DFT results

optB88-vdW//rev-vdW-DF2 gives an adsorbed layer of SiCl on Si-terminated NiSi$_2$(111) (1.15 nm² cell) (remark: not checked against measurements; lies above a mixture of thinner and denser layers in rev-vdW-DF2) an integral formation energy per adsorbate at 1.7 nm⁻² coverage, vs. SiH$_4$(g), HCl(g) and H$_2$(g) of -1.10 eV, an integral formation energy per adsorbate at 6.1 nm⁻² coverage, vs. SiH$_4$(g), HCl(g) and H$_2$(g) of -1.09 eV and an integral formation energy per adsorbate at 9.5 nm⁻² coverage, vs. SiH$_4$(g), HCl(g) and H$_2$(g) of -0.90 eV.

RPBE//rev-vdW-DF2 predicts that surface-bound N(CH$_3$)$_2$ on the Si-terminated (112) plane of tetragonal-phase WSi$_2$ (1.24 nm² cell) (remark: not checked against measurements; the surface itself rearranges; a forced packing, past saturation) has an integral formation energy per adsorbate at 7.2 nm⁻² coverage, vs. CH$_4$(g), NH$_3$(g) and H$_2$(g) of 3.47 eV.

rev-vdW-DF2 gives CHC adsorbed on Mo(111) (1.2 nm² cell) an average formation energy per adsorbate with respect to CH$_4$ and H$_2$ gases, 0.8 adsorbates/nm² of 1.26 eV, an average formation energy per adsorbate with respect to CH$_4$ and H$_2$ gases, 2.5 adsorbates/nm² of 1.09 eV, an average formation energy per adsorbate with respect to CH$_4$ and H$_2$ gases, 5.0 adsorbates/nm² of 1.18 eV, an average formation energy per adsorbate with respect to CH$_4$ and H$_2$ gases, 5.8 adsorbates/nm² of 1.18 eV, an average formation energy per adsorbate with respect to CH$_4$ and H$_2$ gases, 6.7 adsorbates/nm² of 1.47 eV and an average formation energy per adsorbate with respect to CH$_4$ and H$_2$ gases, 7.5 adsorbates/nm² of 1.71 eV.

RPBE//rev-vdW-DF2 predicts that an adlayer of N(CH3)2 on Si-terminated ZrSi2(021) (axes c < a < b) (0.92 nm² cell) (remark: not checked against measurements) has an integral formation energy per adsorbate at 1.1 nm⁻² coverage, vs. CH$_4$(g), NH$_3$(g) and H$_2$(g) of 1.70 eV, an integral formation energy per adsorbate at 2.2 nm⁻² coverage, vs. CH$_4$(g), NH$_3$(g) and H$_2$(g) of 2.09 eV, an integral formation energy per adsorbate at 3.3 nm⁻² coverage, vs. CH$_4$(g), NH$_3$(g) and H$_2$(g) of 2.19 eV, an integral formation energy per adsorbate at 4.4 nm⁻² coverage, vs. CH$_4$(g), NH$_3$(g) and H$_2$(g) of 2.39 eV and an integral formation energy per adsorbate at 5.5 nm⁻² coverage, vs. CH$_4$(g), NH$_3$(g) and H$_2$(g) of 2.77 eV.

RPBE//rev-vdW-DF2 gives nitrogen adatom layer on the silicon-terminated Mo$_5$Si$_3$(110) surface (1.01 nm² cell) (remark: not checked against measurements) an integral formation energy per adsorbate at 1.0 nm⁻², referred to gaseous N$_2$ of -0.55 eV.

rev-vdW-DF2 gives CH adsorbed on Hf/N-terminated HfN(100) (1.03 nm² cell) (remark: not checked against measurements; the program warned about an electronic state) an average formation energy per adsorbate with respect to CH$_4$ and H$_2$ gases, 1.0 adsorbates/nm² of 2.10 eV, an average formation energy per adsorbate with respect to CH$_4$ and H$_2$ gases, 5.8 adsorbates/nm² of 1.95 eV, an average formation energy per adsorbate with respect to CH$_4$ and H$_2$ gases, 7.8 adsorbates/nm² of 1.93 eV, an average formation energy per adsorbate with respect to CH$_4$ and H$_2$ gases, 8.8 adsorbates/nm² of 1.99 eV and an average formation energy per adsorbate with respect to CH$_4$ and H$_2$ gases, 9.7 adsorbates/nm² of 2.11 eV.

r²SCAN+rVV10//rev-vdW-DF2 gives Ni(111) with an adlayer of I atoms (0.85 nm² cell) (remark: not checked against measurements) an integral formation energy per adsorbate at 8.3 nm⁻², referred to gaseous I2 of -1.75 eV.

rev-vdW-DF2 gives an adlayer of Me-amd on Al/Ni-terminated NiAl(110) (0.94 nm² cell, Me-amd: N,N'-dimethylacetamidinate) (remark: not checked against measurements; the surface itself rearranges; a forced packing, past saturation) an integral formation energy per adsorbate at 5.3 nm⁻² coverage, vs. CH$_4$(g), NH$_3$(g) and H$_2$(g) of 5.07 eV.

optB88-vdW//rev-vdW-DF2 gives Al(CH$_3$) adsorbed on Ru(0001) (1.02 nm² cell) (remark: not checked against measurements; at best metastable in rev-vdW-DF2; a forced packing, past saturation) an average formation energy per adsorbate with respect to solid Al, CH$_4$ gas and H$_2$ gas, 12.8 adsorbates/nm² of -0.09 eV and an average formation energy per adsorbate with respect to solid Al, CH$_4$ gas and H$_2$ gas, 13.8 adsorbates/nm² of 0.38 eV.

rev-vdW-DF2 gives bromine adatom layer on the silicon-terminated TaSi$_2$(10-12) surface (1.53 nm² cell) (remark: not checked against measurements; the surface itself rearranges) an integral formation energy per adsorbate at 7.9 nm⁻², referred to gaseous Br$_2$ of -1.68 eV and an integral formation energy per adsorbate at 9.2 nm⁻², referred to gaseous Br$_2$ of -1.53 eV.

optB88-vdW//rev-vdW-DF2 gives an adlayer of atomic F on Si-terminated C54-TiSi2(111) (1.36 nm² cell) (remark: not checked against measurements; the surface itself rearranges; at best metastable in rev-vdW-DF2; lies above a mixture of thinner and denser layers in rev-vdW-DF2; may be far too high, as forms that rebuild the surface were set aside) an integral formation energy per adsorbate at 13.2 nm⁻², referred to gaseous F$_2$ of -3.96 eV.

rev-vdW-DF2 gives surface-bound CN on the Si-terminated (112) plane of tetragonal-phase MoSi$_2$ (1.24 nm² cell) (remark: not checked against measurements; the surface itself rearranges; at best metastable in rev-vdW-DF2; may be far too high, as forms that rebuild the surface were set aside) an integral formation energy per adsorbate at 14.5 nm⁻² coverage, vs. CH$_4$(g), NH$_3$(g) and H$_2$(g) of 2.85 eV.

rev-vdW-DF2 gives self-adsorbed atomic W on W(110) (1.14 nm² cell) (remark: not checked against measurements; lies above a mixture of thinner and denser layers in rev-vdW-DF2) a mean energy of formation per adsorbate from W(s) at 3.5 per nm² of 0.91 eV, a mean energy of formation per adsorbate from W(s) at 5.3 per nm² of 0.81 eV, a mean energy of formation per adsorbate from W(s) at 7.0 per nm² of 0.56 eV, a mean energy of formation per adsorbate from W(s) at 8.8 per nm² of 0.51 eV, a mean energy of formation per adsorbate from W(s) at 10.5 per nm² of 0.34 eV and a mean energy of formation per adsorbate from W(s) at 12.3 per nm² of 0.22 eV.

RPBE//rev-vdW-DF2 predicts that nitrogen adatom layer on the silicon-terminated CoSi$_2$(111) surface (1.12 nm² cell) (remark: not checked against measurements; the surface itself rearranges; at best metastable in rev-vdW-DF2; may be far too high, as forms that rebuild the surface were set aside) has an integral formation energy per adsorbate at 11.7 nm⁻², referred to gaseous N$_2$ of 0.14 eV and an integral formation energy per adsorbate at 14.3 nm⁻², referred to gaseous N$_2$ of 0.24 eV.

optB88-vdW//rev-vdW-DF2 predicts that an adlayer of dmap on Al-terminated θ-CuAl2(001) (1.83 nm² cell, dmap: 1-dimethylamino-2-propoxide) (remark: not checked against measurements; the surface itself rearranges; at best metastable in rev-vdW-DF2; may be far too high, as forms that rebuild the surface were set aside) has an adlayer energy of formation normalised per adsorbate, 5.5 adsorbates per nm², reference gases CH$_4$, H$_2$O, NH$_3$ and H$_2$ of 3.98 eV.

rev-vdW-DF2 gives a layer of adsorbed CH$_3$C on β-Mo$_2$N(001) with mixed Mo/N termination (1.08 nm² cell) (remark: not checked against measurements) an average formation energy per adsorbate with respect to CH$_4$ and H$_2$ gases, 0.9 adsorbates/nm² of 0.92 eV, an average formation energy per adsorbate with respect to CH$_4$ and H$_2$ gases, 1.9 adsorbates/nm² of 1.04 eV, an average formation energy per adsorbate with respect to CH$_4$ and H$_2$ gases, 2.8 adsorbates/nm² of 1.11 eV, an average formation energy per adsorbate with respect to CH$_4$ and H$_2$ gases, 4.6 adsorbates/nm² of 1.25 eV, an average formation energy per adsorbate with respect to CH$_4$ and H$_2$ gases, 5.6 adsorbates/nm² of 1.33 eV and an average formation energy per adsorbate with respect to CH$_4$ and H$_2$ gases, 6.5 adsorbates/nm² of 1.55 eV.